First-principles data

formula & symmetry & case & theory & calculated minimum direct band gap [eV] \\
\hline
Al2Ga2NAs3 & Cm, #8 & - & HSE06 & 0.261 \\
Cd2InPN4 & Pmn21, #31 & - & HSE06 & 1.473 \\
ordered KNa0.5Li0.5ZnSe2 & C222, #21 & - & GW (G0W0@PBEsol) & 2.722 \\
Ga2AlAs3 & P3m1, #156 & +2.4% (0001) biaxial strain & DD-PBE0 & 0.841 \\